Calculated properties

When tetragonal Ca1 Ir1 Sn3 in I4mm is calculated with r2SCAN, the principal component of the electric field gradient at the iridium site is -0.18 ×10²¹ V/m² and the EFG asymmetry (Ir) is 0.00.
We ran r2SCAN on orthorhombic Mg5 Pt1 in Cmcm and found that its principal component of the electric field gradient at the platinum site is -11.6 ×10²¹ V/m² and its EFG asymmetry (Pt) is 0.74.
When AuZn6Ga in P-1 is calculated with r2SCAN, the principal component of the electric field gradient at the gold site is 26.1 ×10²¹ V/m², the EFG asymmetry (Au) is 0.09, the absolute value of the nuclear quadrupole coupling constant of gold is 345 MHz and the position of the highest-frequency peak in the gold NQR spectrum is 173 MHz.
When monoclinic Au2 Rh1 Zn8 in C2/m is calculated with r2SCAN, the principal component of the electric field gradient at the gold site is 9.16 ×10²¹ V/m², the EFG asymmetry (Au) is 0.12, the absolute value of the nuclear quadrupole coupling constant of gold is 121 MHz and the position of the highest-frequency peak in the gold NQR spectrum is 60.8 MHz.
We ran r²SCAN+rVV10 on orthorhombic Br6 Ir1 Rb1 Tl2 in Pmmn and found that its principal component of the electric field gradient at the iridium site is 1.50 ×10²¹ V/m², its EFG asymmetry (Ir) is 0.13, its absolute value of the nuclear quadrupole coupling constant of iridium is 29.6 MHz and its position of the highest-frequency peak in the iridium NQR spectrum is 14.8 MHz.
We ran r2SCAN on tetragonal Ir1 Pt1 Ta1 Ti1 in I-4m2 and found that its principal component of the electric field gradient at the platinum site is 2.96 ×10²¹ V/m² and its EFG asymmetry (Pt) is 0.00.
We ran r2SCAN on Ba2LaIr in R3m and found that its principal component of the electric field gradient at the iridium site is -8.51 ×10²¹ V/m² and its EFG asymmetry (Ir) is 0.00.
When monoclinic Al2 Pd1 Pt1 in P2_1 is calculated with r2SCAN, the principal component of the electric field gradient at the platinum site is 1.45 ×10²¹ V/m² and the EFG asymmetry (Pt) is 0.42.
We ran r2SCAN on tetragonal Al3 Ir4 Ta1 in P4/mmm and found that its principal component of the electric field gradient at the tantalum site is 1.37 ×10²¹ V/m², its absolute value of the nuclear quadrupole coupling constant of tantalum is 105 MHz and its position of the highest-frequency peak in the tantalum NQR spectrum is 22.4 MHz.
When trigonal La1 Pt1 Sb1 in P3m1 is calculated with r²SCAN+rVV10, the principal component of the electric field gradient at the platinum site is 38.8 ×10²¹ V/m² and the EFG asymmetry (Pt) is 0.00.
We ran r2SCAN on tetragonal Fe1 Ir4 Zn2 Zr1 in P4/mmm and found that its principal component of the electric field gradient at the iron site is 0.05 ×10²¹ V/m² and its EFG asymmetry (Fe) is 0.00.
We ran r2SCAN on orthorhombic Os1 Sc6 Zn5 in Cmmm and found that its principal component of the electric field gradient at the osmium site is 2.41 ×10²¹ V/m², its EFG asymmetry (Os) is 0.01, its absolute value of the nuclear quadrupole coupling constant of osmium is 50.2 MHz and its position of the highest-frequency peak in the osmium NQR spectrum is 25.1 MHz.
When tetragonal Ge4 Ir3 Pt1 Sr2 in P-4m2 is calculated with r2SCAN, the principal component of the electric field gradient at the platinum site is 6.64 ×10²¹ V/m² and the EFG asymmetry (Pt) is 0.00.
We ran r²SCAN+rVV10 on monoclinic Ir1 S6 Ti2 in C2/m and found that its principal component of the electric field gradient at the iridium site is 16.2 ×10²¹ V/m² and its EFG asymmetry (Ir) is 0.07.
We ran r2SCAN on rhombohedral La2 Pt1 Rh3 in R-3m and found that its principal component of the electric field gradient at the platinum site is -28.8 ×10²¹ V/m² and its EFG asymmetry (Pt) is 0.00.
We ran r2SCAN on CuZnAuF6 in C2/c and found that its principal component of the electric field gradient at the gold site is -21.6 ×10²¹ V/m², its EFG asymmetry (Au) is 0.40, its absolute value of the nuclear quadrupole coupling constant of gold is 286 MHz and its position of the highest-frequency peak in the gold NQR spectrum is 147 MHz.
We ran r²SCAN+rVV10 on orthorhombic Hg1 S1 in Fddd and found that its principal component of the electric field gradient at the mercury site is -58.2 ×10²¹ V/m², its EFG asymmetry (Hg) is 0.43, its absolute value of the nuclear quadrupole coupling constant of mercury is 545 MHz and its position of the highest-frequency peak in the mercury NQR spectrum is 281 MHz.
We ran r2SCAN on Cu5Au2Zn5 in C2/m and found that its principal component of the electric field gradient at the gold site is 9.61 ×10²¹ V/m², its EFG asymmetry (Au) is 0.45, its absolute value of the nuclear quadrupole coupling constant of gold is 127 MHz and its position of the highest-frequency peak in the gold NQR spectrum is 65.7 MHz.
We ran r2SCAN on monoclinic Ag1 Cl2 F4 Ir1 in C2/m and found that its principal component of the electric field gradient at the silver site is 3.70 ×10²¹ V/m², its EFG asymmetry (Ag) is 0.77, its principal component of the electric field gradient at the iridium site is -23.5 ×10²¹ V/m², its EFG asymmetry (Ir) is 0.48, its absolute value of the nuclear quadrupole coupling constant of iridium is 464 MHz and its position of the highest-frequency peak in the iridium NQR spectrum is 241 MHz.
We ran r2SCAN on orthorhombic Ag5 Pd6 Pt1 in Immm and found that its principal component of the electric field gradient at the platinum site is -4.85 ×10²¹ V/m² and its EFG asymmetry (Pt) is 0.86.
We ran r2SCAN on tetragonal Ga12 Ir1 La2 in P4/nbm and found that its principal component of the electric field gradient at the iridium site is 2.14 ×10²¹ V/m² and its EFG asymmetry (Ir) is 0.00.
When monoclinic Au1 Y2 Zn2 in C2/m is calculated with r2SCAN, the principal component of the electric field gradient at the gold site is 26.0 ×10²¹ V/m², the EFG asymmetry (Au) is 0.36, the absolute value of the nuclear quadrupole coupling constant of gold is 344 MHz and the position of the highest-frequency peak in the gold NQR spectrum is 176 MHz.
We ran r2SCAN on hexagonal Ir1 Li2 Si3 in P6_3/mmc and found that its principal component of the electric field gradient at the iridium site is -14.1 ×10²¹ V/m² and its EFG asymmetry (Ir) is 0.00.
When orthorhombic Au2 Ba8 N1 Pd1 in Cmmm is calculated with r2SCAN, the principal component of the electric field gradient at the gold site is 5.40 ×10²¹ V/m², the EFG asymmetry (Au) is 0.48, the absolute value of the nuclear quadrupole coupling constant of gold is 71.4 MHz and the position of the highest-frequency peak in the gold NQR spectrum is 37.1 MHz.